an O vacancy in a stack of monoclinic HfO$_{2}$(010) sandwiched between TiN(001) electrodes (monoclinic HfO$_{2}$ region, 4.3 Å away from the last atomic plane of the electrode at interface 1, bonded to 3×Hf, 9.4×10¹³ cm⁻²) was studied in LAK (remark: one site in one model), where its change in the electrode's Bader electron count caused by the defect equals -0.04.
Cl_O in orthorhombic Hf$_{0.5}$Zr$_{0.5}$O$_{2}$ between TiN(111) electrodes with 5.6 extra O per nm² (interface 1, 1.5 Å from the electrode's outermost plane, site bonded to 2 Hf and 3 Ti, 6.3×10¹³ /cm²) was studied in HSE06 (remark: one site in one model; run without spin), where its change in the electrode's Bader electron count caused by the defect equals 0.51 and its Bader charge on Cl equals -0.83 e.